Simulation summary

compound & symmetry & system & method & result \\
\hline
Ru2PtGa3 & P4/mmm & - & MS-PBEl & volume 14 Å³/atom \\
YPd$_{2}$Al$_{3}$ & P6/mmm & - & PET-OMat-S (machine-learned potential) & lowest optical phonon at the zone centre (negative if imaginary) 97.96 cm⁻¹ \\
Ba3W2O9 & R-3m & - & DFT (r2SCAN) & theoretical band gap 3.1 eV \\
Ag$_{2}$HgSiSe$_{4}$ & Pmn2$_{1}$ & - & hybrid DFT (HSE06) & theoretical band gap 1.0 eV \\
Y$_{3}$TiSn$_{2}$N$_{2}$ & P3m1 & - & DFT (r2SCAN) & volume 19 Å³/atom \\
CdIn$_{2}$SiO$_{6}$ & R3 & - & MACE-MPA-0 (machine-learned potential) & formation energy -1.8 eV/atom \\
CaLaGaGe & Amm2 & - & DFT (r2SCAN) & volume 26 Å³/atom \\
Fe$_{6}$PtPdNi$_{2}$ & P4mm & -4.5% biaxial strain in the (001) plane, other dimensions held & hybrid DFT (HSE06) & magnetic moment 2.0 μB/atom \\
CaNbVO$_{6}$ & P$\bar{1}$ & P-1 order with 33% unlike pairs & DFT (r2SCAN) & formation energy -3.0 eV/atom \\
K$_{3}$RbPbP$_{2}$ & R3m & - & DFT (r2SCAN) & density 2.831 g/cm³; mean distance to the nearest neighbour 3.098 Å; lattice constant a 5.700 Å; lattice constant c 29.51 Å; mean distance from the Pb site to its 2 nearest neighbours 2.664 Å \\
MgHf$_{5}$ & P$\bar{6}$2m & on the lattice of MgAg5 & DFT (LDA) & density of states within about 0.2 eV of the Fermi level 0.792 states/eV per atom \\
CoNi2Pt3Al6 & Pm & on the lattice of CoNi2Cu3Al6 & r2SCAN+rVV10 & theoretical band gap 0.0 eV \\
Hf$_{3}$Co$_{3}$Cu$_{4}$ & P3m1 & - & DFT-PBEsol & formation energy 0.3 eV/atom \\
ZrMoSn$_{2}$S$_{8}$ & C2/m & +1.2% uniaxial strain along [100] & DFT (r2SCAN) & longest distance from Mo to its first shell of neighbours 2.436 Å; mean transverse strain -0.286 % \\
C$_{3}$H$_{9}$ClGe & P2$_{1}$/m & at 4 GPa & optB88-vdW & electron effective mass 1.26 m_e \\
CdMg$_{4}$SeTe$_{4}$ & Imm2 & - & r2SCANh & theoretical smallest direct gap 2.858 eV \\